DFT results

compound  case  theory  remark  result
a-InGaZnO (In:Ga:Zn = 3:2:1)  O atom (bonded to 3 In and 1 Ga; 3.56 Å from the defect) at interstitial H (charge +1; as a hydroxyl; nearest metals In at 2.6 Å, In at 2.7 Å, In at 2.7 Å, Ga at 2.8 Å and In at 3.0 Å)  r2SCAN meta-GGA  such values missed their lab check; a learned potential made the glass  ¹⁷O quadrupolar coupling constant C_Q -3.88 MHz; η (EFG) 0.62
amorphous Ga-Zn mixed oxide with a molar Ga-to-Zn ratio of 1:5  O atom (bonded to 1 Ga and 3 Zn; 3.66 Å from the defect) at an O vacancy holding one H (charge +1; as H on metal; the missing O was bonded to 2 Ga and 1 Zn; nearest metals Ga at 1.7 Å, Zn at 2.0 Å, Ga at 2.9 Å, Zn at 3.1 Å and Ga at 3.4 Å)  r2SCAN meta-GGA  such values missed their lab check; a learned potential made the glass  ¹⁷O quadrupolar coupling constant C_Q -2.81 MHz; η (EFG) 0.64
amorphous In-Ga-Zn oxide (In:Ga:Zn = 1:3:6)  O atom (bonded to 4 Zn at 1.93 to 1.95 Å), defect-free, quenched sample 6  r2SCAN meta-GGA  such values missed their lab check; a learned potential made the glass  ¹⁷O quadrupolar coupling constant C_Q -1.26 MHz; η (EFG) 0.29
amorphous In-Ga mixed oxide with a molar In-to-Ga ratio of 1:2  O atom (bonded to 2 In and 1 Ga; 3.12 Å from the defect) at an O vacancy (charge +2; the missing O was bonded to 2 In and 1 Ga; nearest metals Ga at 2.1 Å, In at 2.2 Å, In at 2.4 Å, Ga at 2.9 Å and Ga at 3.4 Å)  LAK on r2SCAN geometries  such values missed their lab check; a learned potential made the glass  ¹⁷O quadrupolar coupling constant C_Q 3.82 MHz
amorphous Ga-Zn oxide (Ga:Zn = 5:1)  O atom (neighbours Ga at 1.88 Å (which has 4 O), Ga at 1.90 Å (3 O), Zn at 2.03 Å (4 O), Ga at 2.21 Å (5 O); 2.71 Å from the defect) at interstitial H (charge -1; as H on metal; nearest metals Ga at 1.5 Å, Ga at 2.7 Å, Ga at 2.8 Å, Ga at 3.2 Å and Zn at 3.4 Å)  r2SCAN meta-GGA  such values missed their lab check; a learned potential made the glass; usually not the lowest form at this charge  ¹⁷O quadrupolar coupling constant C_Q -2.51 MHz; η (EFG) 0.89
a-InGaZnO (In:Ga:Zn = 2:1:2)  O atom (bonded to 1 In and 2 Ga; 2.79 Å from the defect) at two interstitial H from a split H2 (charge 0; as one H on metal and a hydroxyl; the metals nearest to either H are In at 1.9 Å, Zn at 2.4 Å, Zn at 2.4 Å, Zn at 2.5 Å and Zn at 2.5 Å)  LAK on r2SCAN geometries  such values missed their lab check; a learned potential made the glass; the sign means little, as η is near 1  ¹⁷O quadrupolar coupling constant C_Q -4.66 MHz
glassy In2O3  O atom (bonded to 4 In; 3.87 Å from the defect) at interstitial H (charge -1; as a hydroxyl; nearest metals In at 2.5 Å, In at 2.7 Å, In at 2.8 Å, In at 2.9 Å and In at 2.9 Å)  r2SCAN meta-GGA  such values missed their lab check; a learned potential made the glass; it may ionize in a larger cell; metals trap two of the electrons, and in HSE06 such forms are almost never as stable as charge +1; includes a lasting rearrangement of the glass  ¹⁷O quadrupolar coupling constant C_Q -1.78 MHz; η (EFG) 0.33
amorphous In-Zn mixed oxide with a molar In-to-Zn ratio of 5:1  O atom (bonded to 4 In; 3.18 Å from the defect) at an O vacancy holding one H (charge +1; as H on metal; the missing O was bonded to 1 In and 2 Zn; nearest metals Zn at 1.8 Å, Zn at 1.9 Å, In at 2.0 Å, In at 3.2 Å and In at 3.7 Å)  r2SCAN meta-GGA  such values missed their lab check; a learned potential made the glass  ¹⁷O quadrupolar coupling constant C_Q -2.03 MHz; η (EFG) 0.61
melt-quenched amorphous InGaZnO4 (quench rate 3 K/ps)  O atom (bonded to 3 In and 1 Ga; 2.79 Å from the defect) at an O vacancy (charge 0; the missing O was bonded to 2 In and 1 Ga; nearest metals In at 1.4 Å, In at 2.3 Å, Ga at 2.4 Å, In at 3.1 Å and Zn at 3.2 Å)  HSE06 on r2SCAN geometries  such values missed their lab check; a learned potential made the glass  ¹⁷O quadrupolar coupling constant C_Q 4.21 MHz
a-InGaZnO (In:Ga:Zn = 2:3:1)  O atom (bonded to 1 In and 2 Ga; 3.34 Å from the defect) at an O vacancy holding one H (charge -1; as H on metal; the missing O was bonded to 2 In and 2 Ga; nearest metals In at 1.6 Å, In at 2.1 Å, Ga at 2.2 Å, Ga at 2.3 Å and Zn at 3.4 Å)  r2SCAN meta-GGA  such values missed their lab check; a learned potential made the glass; metals trap two of the electrons, and in HSE06 such forms are almost never as stable as charge +1  ¹⁷O quadrupolar coupling constant C_Q 3.62 MHz; η (EFG) 0.41
amorphous In-Ga mixed oxide with a molar In-to-Ga ratio of 2:1  O atom (bonded to 3 In; 3.76 Å from the defect) at interstitial H (charge +1; as a hydroxyl; nearest metals In at 2.3 Å, Ga at 2.4 Å, Ga at 2.7 Å, In at 3.0 Å and In at 3.2 Å)  LAK on r2SCAN geometries  such values missed their lab check; a learned potential made the glass  ¹⁷O quadrupolar coupling constant C_Q 2.43 MHz
amorphous Ga-Zn oxide (Ga:Zn = 1:1)  O atom (bonded to 2 Ga and 1 Zn; 2.82 Å from the defect) at an O vacancy holding two H (charge +2; as one H on metal and a hydroxyl; the missing O was bonded to 1 Ga and 2 Zn; nearest metals Ga at 1.7 Å, Zn at 2.1 Å, Zn at 2.1 Å, Zn at 2.9 Å and Zn at 3.8 Å)  r2SCAN meta-GGA  such values missed their lab check; a learned potential made the glass  ¹⁷O quadrupolar coupling constant C_Q 5.20 MHz; η (EFG) 0.89
a-InGaZnO (In:Ga:Zn = 10:1:1)  O atom (bonded to 2 In, 1 Ga and 1 Zn; to 3 In and 1 Ga without the defect; 2.74 Å from the defect) at interstitial H (charge -1; as H on metal; nearest metals In at 1.9 Å, In at 2.1 Å, Ga at 2.3 Å, Ga at 2.6 Å and In at 2.8 Å)  r2SCAN meta-GGA  such values missed their lab check; a learned potential made the glass; usually not the lowest form at this charge; the sign means little, as η is near 1  ¹⁷O quadrupolar coupling constant C_Q 1.93 MHz; η (EFG) 0.96
amorphous In-Zn oxide (In:Zn = 1:2)  O atom (bonded to 1 In and 3 Zn; 3.06 Å from the defect) at an O vacancy with one H 4.2 Å away (charge -1; as H on metal; the missing O was bonded to 2 In and 2 Zn; the metals nearest to the vacant site are In at 1.6 Å, Zn at 2.0 Å, Zn at 2.5 Å, In at 3.1 Å and Zn at 3.3 Å)  HSE06 on r2SCAN geometries  such values missed their lab check; a learned potential made the glass; it may ionize in a larger cell; metals trap two of the electrons, and in HSE06 such forms are almost never as stable as charge +1  ¹⁷O quadrupolar coupling constant C_Q -1.80 MHz
amorphous In-Zn mixed oxide with a molar In-to-Zn ratio of 1:1  O atom (bonded to 4 In at 2.21 to 2.30 Å), no defects, quench #5  r2SCAN meta-GGA  such values missed their lab check; a learned potential made the glass  ¹⁷O quadrupolar coupling constant C_Q -1.93 MHz; η (EFG) 0.47
a-InGaZnO (In:Ga:Zn = 5:1:6)  O atom (bonded to 2 In and 2 Zn at 1.98 to 2.35 Å), no defects, quench #7  r2SCAN meta-GGA  such values missed their lab check; a learned potential made the glass  ¹⁷O quadrupolar coupling constant C_Q 2.23 MHz; η (EFG) 0.79
amorphous In-Ga-Zn oxide (In:Ga:Zn = 3:1:1)  O atom (bonded to 2 In, 1 Ga and 1 Zn; 2.71 Å from the defect) at an O vacancy holding one H (charge -1; as H on metal; the missing O was bonded to 2 In and 1 Ga; nearest metals In at 2.0 Å, Ga at 2.2 Å, In at 2.3 Å, In at 3.4 Å and Ga at 3.6 Å)  r2SCAN meta-GGA  such values missed their lab check; a learned potential made the glass; metals trap two of the electrons, and in HSE06 such forms are almost never as stable as charge +1  ¹⁷O quadrupolar coupling constant C_Q 4.35 MHz; η (EFG) 0.32
a-InGaZnO (In:Ga:Zn = 1:4:1)  O atom (of a hydroxyl; neighbours Ga at 1.94 Å (which has 5 O), Ga at 1.95 Å (5 O); H at 0.969 Å; 0.97 Å from the defect) at interstitial H (charge +1; as a hydroxyl; nearest metals Ga at 2.5 Å, Ga at 2.6 Å, Ga at 2.6 Å, Ga at 3.1 Å and Ga at 3.2 Å)  r2SCAN meta-GGA  such values missed their lab check; a learned potential made the glass  ¹⁷O quadrupolar coupling constant C_Q -6.27 MHz; η (EFG) 0.67
amorphous In-Ga-Zn oxide (In:Ga:Zn = 5:1:3)  O atom (bonded to 2 In and 1 Zn at 2.00 to 2.08 Å), defect-free, quenched sample 5  HSE06 on r2SCAN geometries  such values missed their lab check; a learned potential made the glass  ¹⁷O quadrupolar coupling constant C_Q 5.84 MHz
a-InGaZnO (In:Ga:Zn = 1:1:2)  O atom (bonded to 2 In and 2 Zn; 2.50 Å from the defect) at an O vacancy holding one H (charge -1; as H on metal; the missing O was bonded to 2 In and 2 Zn; nearest metals Zn at 1.7 Å, Zn at 2.0 Å, In at 2.1 Å, In at 2.1 Å and In at 3.1 Å)  r2SCAN meta-GGA  such values missed their lab check; a learned potential made the glass; it may ionize in a larger cell; metals trap two of the electrons, and in HSE06 such forms are almost never as stable as charge +1  ¹⁷O quadrupolar coupling constant C_Q -1.98 MHz; η (EFG) 0.79
amorphous In-Zn mixed oxide with a molar In-to-Zn ratio of 1:5  O atom (bonded to 4 Zn; 3.64 Å from the defect) at interstitial H (charge -1; as a hydroxyl; nearest metals Zn at 2.4 Å, Zn at 2.4 Å, Zn at 2.6 Å, Zn at 2.8 Å and In at 2.9 Å)  HSE06 on r2SCAN geometries  such values missed their lab check; a learned potential made the glass; it may ionize in a larger cell; metals trap two of the electrons, and in HSE06 such forms are almost never as stable as charge +1  ¹⁷O quadrupolar coupling constant C_Q -3.96 MHz
amorphous In-Ga oxide (In:Ga = 3:1)  O atom (bonded to 2 In and 1 Ga; 2.62 Å from the defect) at interstitial H (charge -1; as a hydroxyl; nearest metals Ga at 2.3 Å, In at 2.4 Å, Ga at 2.6 Å, In at 2.6 Å and In at 3.4 Å)  HSE06 on r2SCAN geometries  such values missed their lab check; a learned potential made the glass; it may ionize in a larger cell; metals trap two of the electrons, and in HSE06 such forms are almost never as stable as charge +1  ¹⁷O quadrupolar coupling constant C_Q 4.03 MHz
amorphous Ga-Zn mixed oxide with a molar Ga-to-Zn ratio of 1:2  O atom (bonded to 2 Ga and 1 Zn; 2.83 Å from the defect) at an O vacancy holding two H (charge 0; as two H on metals; the missing O was bonded to 1 Ga and 3 Zn; nearest metals Zn at 2.0 Å, Ga at 2.2 Å, Zn at 2.3 Å, Zn at 2.3 Å and Ga at 3.3 Å)  LAK on r2SCAN geometries  such values missed their lab check; a learned potential made the glass  ¹⁷O quadrupolar coupling constant C_Q 4.92 MHz
a-InGaZnO (In:Ga:Zn = 1:1:4)  O atom (bonded to 1 In and 3 Zn; 3.46 Å from the defect) at interstitial H (charge +1; as a hydroxyl; nearest metals Zn at 2.3 Å, Ga at 2.6 Å, Ga at 2.7 Å, In at 2.9 Å and Zn at 2.9 Å)  r2SCAN meta-GGA  such values missed their lab check; a learned potential made the glass; the sign means little, as η is near 1  ¹⁷O quadrupolar coupling constant C_Q -1.73 MHz; η (EFG) 0.95